r²SCAN+rVV10 predicts that BaPaBeAs3 (P21/m, No. 11) has a Ba 5p PDOS per atom integrated over occupied states of 6.0, a normalized first moment of the occupied Ba 5p projected density of states about the VBM of -13.03 eV, a Pa 6d PDOS per atom integrated over occupied states of 2.9, a Pa 5f PDOS per atom integrated over occupied states of 1.6, a normalized first moment of the occupied Pa 5f projected density of states about the VBM of -0.87 eV and an As 4s PDOS per atom integrated over occupied states of 1.5. r²SCAN+rVV10 gives C28H40NiO2P2 (P-1, No. 2) a Ni 3d PDOS per atom integrated over occupied states of 8.7, a normalized first moment of the occupied Ni 3d projected density of states about the VBM of -1.06 eV, a H 1s PDOS per atom integrated over occupied states of 0.7, a normalized first moment of the occupied H 1s projected density of states about the VBM of -5.96 eV, a C 2p PDOS per atom integrated over occupied states of 3.0 and a normalized first moment of the occupied C 2p projected density of states about the VBM of -5.50 eV. DFT (r2SCAN) predicts that Pd5Sn7 (I4mm, No. 107) has a Pd 4d PDOS per atom integrated over occupied states of 9.3, a mean energy of the filled palladium 4d states measured from the Fermi level of -3.81 eV, a Sn 5s PDOS per atom integrated over occupied states of 1.5, a mean energy of the filled tin 5s states measured from the Fermi level of -7.56 eV, a Sn 5p PDOS per atom integrated over occupied states of 2.5 and a mean energy of the filled tin 5p states measured from the Fermi level of -3.67 eV. DFT (r2SCAN) predicts that Lu11Y5O24 (P1, No. 1) has a Lu 5d PDOS per atom integrated over occupied states of 1.2, a normalized first moment of the occupied Lu 5d projected density of states about the VBM of -2.45 eV, a Lu 4f PDOS per atom integrated over occupied states of 14, a normalized first moment of the occupied Lu 4f projected density of states about the VBM of -1.56 eV, an Y 4d PDOS per atom integrated over occupied states of 1.2 and a normalized first moment of the occupied Y 4d projected density of states about the VBM of -2.42 eV.